Simulation summary

## unsupported (001) nanosheet comprising 6 cationic layers of antipolar Pbca-HfO2, Al one cation layer below the outermost, 2 Al-for-Hf substitution and 1 missing O per 52 Å² cell, nothing adsorbed, axes of the 10.0 × 5.2 × 5.0 Å cell
PBEsol on r²SCAN+rVV10 geometries results
remark: not checked against measurements; includes a move of the O vacancy to the surface
reaction energy for Al doping from corundum with monoclinic HfO2 as the by-product: 0.475 eV per Al
change in the vacuum level difference across the slab relative to the undoped slab (surface closer to the dopants minus surface farther away): 0.99 eV

## free-standing rutile (P42/mnm) SnO2(110) slab with 6 cation layers, (2×1) surface supercell, unpassivated, 2 Al_Sn + 1 V_O per 43 Å², dopants in the central layers
r²SCAN+rVV10 results
remark: not checked against measurements
solution energy (taking up corundum and giving off rutile SnO2): 1.138 eV per Al
absolute change on doping in the vacuum-level difference between the two faces: 0.08 eV

## a free-standing (111) film of 6 cation layers cut from monoclinic (P21/c) ZrO2, bare, doped with 2 Al for Zr and 1 O vacancy per 49 Å² cell, dopants in the second cation layer
PBEsol on r²SCAN+rVV10 geometries results
remark: not checked against measurements
reaction energy for Al doping from corundum with monoclinic ZrO2 as the by-product: 1.062 eV per Al
change in the vacuum level difference across the slab relative to the undoped slab (surface closer to the dopants minus surface farther away): -0.15 eV